## WS2, sheet, +4.5% uniaxial strain along the shortest lattice vector
MACE-MPA-0 (machine-learned potential) results
E_strained − E_unstrained: 22.73 meV atom⁻¹
uniaxial stress (tension positive): 5.170 N/m

## Nb2WCN2 in P3m1, uniaxial strain ∥ [0001]: +1.6%
revTPSS results
density of electronic states g(E) within roughly 0.2 eV on either side of the Fermi level: 0.146 states/eV per atom

## VWCN in Pmm2
SevenNet-l3i5 (machine-learned potential) results
remark: without LO-TO splitting
ω_max(Γ): 727 1/cm

## WMoN2 in Pmc2_1, biaxial ε∥ = -0.8%, (010) plane
PBEsol results
maximum first-shell bond length around tungsten: 2.175 angstrom
out-of-plane strain ε⊥ for the (010) orientation: 0.725 %

## Ca3AsPO8 in R3m
PBEsol results
length of lattice vector a: 5.370 angstrom
c-axis length: 18.70 angstrom
mass per unit volume: 3.778 g cm⁻³
mean NN distance: 1.776 angstrom
smallest first-neighbour distance of oxygen: 1.541 angstrom
maximum first-shell bond length around oxygen: 1.702 angstrom

## L12 Ni3Pd
SevenNet-l3i5 (machine-learned potential) results
remark: without LO-TO splitting
ω_max(Γ): 236 1/cm

## 4H-Ge in P6_3/mmc
GFN1-xTB (tight binding) results
bulk modulus K: 70 GPa
observed: Ge (diamond structure, Fd-3m): bulk modulus 74.9 GPa (295 K)

## VPBr, sheet
LDA results
remark: doubtful: the smearing may have much effect on the result
largest on-site spin moment: 0.000 μB